Calculated properties

Calculations on the product complex of the gas-phase ligand exchange Ir(hfac)(CO)2 + Zn(C2H5)2 → Ir(C2H5)(CO)2 + Zn(C2H5)(hfac) (singlet; hfac: hexafluoroacetylacetonate) with PBE0-D3(BJ)//ωB97X-D3(BJ) (remark: not checked against measurements) yield a H_rel (298 K, separated reactants as zero) of -58.4 kJ/mol.

With PBE0-D3(BJ)//ωB97X-D3(BJ), we obtain for the reactant complex of the gas-phase ligand exchange Al(CH3CH(CH3)O)(CH3)2 + SiCl(CH3)3 → Al(CH3)2Cl + Si(CH3)3(OCH(CH3)2) (singlet) (remark: not checked against measurements) a H_rel (298 K, separated reactants as zero) of -41.3 kJ/mol.